Within r²SCAN+rVV10, a Ta substitutional on W in hexagonal TiW$_2$NbSe$_8$ (space group P-6m2) (1 in every 8 substituted) is found to have a substitution energy E$_{sub}$ of -0.96 eV.
A Br substitutional on O (6-fold site) in orthorhombic SrCu$_2$O$_3$ (space group Pmmn) (1 in every 24 substituted) was studied in SOGGA (remark: doubtful: it includes the strain energy of another functional's geometry), where its substitution energy E$_{sub}$ equals 3.23 eV.
Within PET-OMat-S (machine-learned potential), an Au substitutional on Pd in CsCl-type ScPd (1 in every 16 substituted) is found to have a substitution energy E$_{sub}$ of 0.19 eV.
A Si substitutional on P (site 1 of 2) in tetragonal In$_4$P$_2$AsSb (space group I-4) (1 in every 10 substituted) was studied in r²SCAN+D3(BJ), where its substitution energy E$_{sub}$ equals 1.71 eV.
Within DFT-PBEsol, a Cl substitutional on Se in NaCl-type magnesium selenide (1 in every 27 substituted) (remark: doubtful) is found to have a substitution energy E$_{sub}$ of 0.18 eV.
Within DFT-r2SCAN, a Ge substitutional on Ga (site 3 of 3) in monoclinic ordered Ga$_{0.75}$Al$_{0.25}$As (space group P2$_1$) (1 in every 12 substituted) is found to have a substitution energy E$_{sub}$ of 1.21 eV.
Within vdW-DF2, a Hg substitutional on Au (site 3 of 4) in monoclinic Pd$_3$Au$_8$ (space group C2/m) (1 in every 24 substituted) (remark: doubtful: it includes the strain energy of another functional's geometry) is found to have a substitution energy E$_{sub}$ of -0.66 eV.
Within PET-MAD-S 1.6 (machine-learned potential), a Si substitutional on Al (14-fold site) in tetragonal ScTiCu$_4$Al$_2$ (space group P4/mmm) (1 in every 8 substituted) is found to have a substitution energy E$_{sub}$ of 0.43 eV.
Within BEEF-vdW, a Ge substitutional on C (site 3 of 5) in trigonal Nb$_2$Si$_3$C$_5$ (space group P3m1) (1 in every 20 substituted) is found to have a substitution energy E$_{sub}$ of 2.78 eV.
An Ir substitutional on Ta in 6H-Ba$_4$Ta$_2$O$_9$ (space group P6$_3$/m) (1 in every 4 substituted) was studied in DFT-r2SCAN, where its substitution energy E$_{sub}$ equals 8.88 eV.
Within DFT-HSE06, a Pd substitutional on Pt in tetragonal Pt$_2$Ag (space group I4/mmm) (1 in every 18 substituted) is found to have a substitution energy E$_{sub}$ of -0.17 eV.
A Ge substitutional on Sb (site 2 of 4) in triclinic GaAl$_2$PSb$_2$ (space group P1) (1 in every 8 substituted) was studied in DFT-HSE06 (remark: doubtful: it includes the strain energy of another functional's geometry), where its substitution energy E$_{sub}$ equals 1.04 eV.
In substituting for Hg in Ag2HgSnSSe3 (space group Cm) (1 in 4) was studied in PET-OMat-S+D3(BJ) (machine-learned potential), where its substitution energy E$_{sub}$ equals -0.69 eV.
Within OFR2, a P substitutional on C (site 2 of 2) in monoclinic Zr$_8$C$_3$N$_2$ (space group C2/m) (1 in every 6 substituted) (remark: doubtful: it includes the strain energy of another functional's geometry) is found to have a substitution energy E$_{sub}$ of 0.80 eV.
A Si substitutional on Ga in tetragonal Hf$_2$TiGa$_2$ (space group P4/mbm) (1 in every 12 substituted) was studied in DFT-r2SCAN, where its substitution energy E$_{sub}$ equals -0.72 eV.
A Sb substitutional on Zr (6-fold site) in Zr$_3$AlC$_2$ MAX phase (1 in every 18 substituted) was studied in DFT-HSE06, where its substitution energy E$_{sub}$ equals 7.44 eV.
Within DFT-r2SCAN, Si substituting for Al in Cu9GaAl2 (space group P4/mmm) (1 in 8) is found to have a substitution energy E$_{sub}$ of 0.62 eV.
Within r²SCAN+rVV10, a Cu substitutional on Ni (6-fold site) in hexagonal BaCaNi$_4$Ge$_2$ (space group P-6m2) (1 in every 16 substituted) (remark: doubtful: it includes the strain energy of another functional's geometry) is found to have a substitution energy E$_{sub}$ of 0.17 eV.
An As substitutional on Ge in orthorhombic BaPd$_3$Ge (space group Imma) (1 in every 6 substituted) was studied in DFT-HSE06, where its substitution energy E$_{sub}$ equals -0.46 eV.
Within DFT-HSE06, Se substituting for Bi in Y4Sb3Bi (space group Pm-3m) (1 in 4) (remark: doubtful: it includes the strain energy of another functional's geometry) is found to have a substitution energy E$_{sub}$ of -1.94 eV.
A S substitutional on Se (site 2 of 2) in trigonal Ge$_3$Se$_2$Te (space group P3m1) (1 in every 8 substituted) was studied in rVV10, where its substitution energy E$_{sub}$ equals -0.18 eV.
Within DFT-PBEsol, Y substituting for Sr in Sr2Cu3InSn4 (space group C222) (1 in 6) is found to have a substitution energy E$_{sub}$ of 0.22 eV.
Within PET-OMAD-S+D3(BJ) (machine-learned potential), a Te substitutional on As (next to 4 In) in orthorhombic In$_5$Ga$_2$P$_5$As$_2$ (space group Imm2) (1 in every 4 substituted) is found to have a substitution energy E$_{sub}$ of 0.22 eV.
Within PET-OMat-S+D3(BJ) (machine-learned potential), Lu substituting for La in LaCuO2 (space group P63/mmc) (1 in 8) is found to have a substitution energy E$_{sub}$ of -0.17 eV.